LDA gives Pt2TaSe5Te [No. 8] (remark: doubtful: it includes the strain energy of another functional's geometry) a formation energy per atom of -0.4 eV atom⁻¹.

r2SCAN+rVV10 gives Ba6PdN [C2/m] (remark: doubtful: it includes the strain energy of another functional's geometry) a formation energy per atom of -0.3 eV atom⁻¹.

PBEsol gives La4ZrSc3Bi2Sb2 [C2] a formation energy per atom of -0.8 eV atom⁻¹.

SevenNet-0 (machine-learned potential) gives PtCs2F4Cl2 [No. 139] a formation energy per atom of -1.8 eV atom⁻¹.

PET-OMat-S (machine-learned potential) gives Zr12Ir2TeSe3 [P-6] a formation energy per atom of -0.7 eV atom⁻¹.

BEEF-vdW gives Mg4HfAg5 [P4/mmm] (remark: doubtful: it includes the strain energy of another functional's geometry) a formation energy per atom of -0.1 eV atom⁻¹.

rMS-RPBEl predicts that Ga2LaSr [No. 11] (remark: doubtful: it includes the strain energy of another functional's geometry) has a formation energy per atom of -0.5 eV atom⁻¹.

PBEsol gives Rb4BeP2 [R-3m] a formation energy per atom of -0.3 eV atom⁻¹.

TM predicts that BaGaSbF [P4/nmm] (remark: doubtful: it includes the strain energy of another functional's geometry) has a formation energy per atom of -1.8 eV atom⁻¹.

SevenNet-l3i5 (machine-learned potential) gives Pd3Ir2 [No. 166] a formation energy per atom of 0.0 eV atom⁻¹.

r2SCAN+D3(BJ) gives InAlLa4O [No. 107] a formation energy per atom of -1.2 eV atom⁻¹.

rev-vdW-DF2 predicts that ScPtAg [P4/nmm] (remark: doubtful: it includes the strain energy of another functional's geometry) has a formation energy per atom of -0.7 eV atom⁻¹.

OFR2 gives Ga2CuLaMg [No. 119] (remark: doubtful: it includes the strain energy of another functional's geometry) a formation energy per atom of -0.4 eV atom⁻¹.

r2SCAN gives NiIr2O6 [No. 136] a formation energy per atom of -1.0 eV atom⁻¹.

SCAN gives Al2ScN3 [No. 8] (remark: doubtful: it includes the strain energy of another functional's geometry) a formation energy per atom of -1.7 eV atom⁻¹.

LDA predicts that AlIrMn2 [No. 216] (remark: doubtful: it includes the strain energy of another functional's geometry) has a formation energy per atom of 0.0 eV atom⁻¹.

PET-MAD-S 1.6 (machine-learned potential) gives Y3CuPd3Ga4 [Imm2] a formation energy per atom of -0.8 eV atom⁻¹.

r2SCAN+D4+SOC predicts that In8Al [I4/mmm] (remark: doubtful: it includes the strain energy of another functional's geometry) has a formation energy per atom of 0.1 eV atom⁻¹.

LDA gives Rb5KBr6 [No. 8] a formation energy per atom of -2.1 eV atom⁻¹.

HSE06 gives RbCdBiCl6 [P312] a formation energy per atom of -1.4 eV atom⁻¹.

PET-OMAD-S (machine-learned potential) gives HgCd2Te3 [No. 36] a formation energy per atom of -0.3 eV atom⁻¹.

r2SCAN+D3(BJ)-ATM gives Cd2Hg3S3Se2 [Imm2] a formation energy per atom of -0.5 eV atom⁻¹.

rVV10 predicts that a two-dimensional crystal of VHf2S3Se3 [No. 8] (1-layer-thick film) has a formation energy per atom of -1.1 eV atom⁻¹.

PBEsol predicts that Ba4Mg4As3PO2 [Amm2] has a formation energy per atom of -1.5 eV atom⁻¹.

HSE06 predicts that rutile SnO2 [P42/mnm] has a formation energy per atom of -1.7 eV atom⁻¹. In the lab, it shows a formation enthalpy of -138.8 kcal/mol (rutile).

vdW-DF3-opt1 predicts that MgBa2S2I2 [No. 139] (remark: doubtful: it includes the strain energy of another functional's geometry) has a formation energy per atom of -2.1 eV atom⁻¹.

HSE06 gives YAu2Al2 [I4/mmm] (remark: doubtful: it includes the strain energy of another functional's geometry) a formation energy per atom of -0.8 eV atom⁻¹.

r2SCAN gives CaPdMnGe2 [I-4m2] a formation energy per atom of -0.6 eV atom⁻¹.

HSE06 predicts that Co2Hf3Ge4 [C2/m] (remark: doubtful: it includes the strain energy of another functional's geometry) has a formation energy per atom of -0.4 eV atom⁻¹.

WC gives Mn2FeGe [F-43m] (remark: doubtful: it includes the strain energy of another functional's geometry) a formation energy per atom of -0.1 eV atom⁻¹.

HSE06+D3(BJ) predicts that niobium ditelluride (NbTe2) [No. 187] (remark: doubtful: it includes the strain energy of another functional's geometry) has a formation energy per atom of -0.5 eV atom⁻¹.

PBEsol gives Ga3AlCa2B4O14 [No. 146] a formation energy per atom of -2.5 eV atom⁻¹.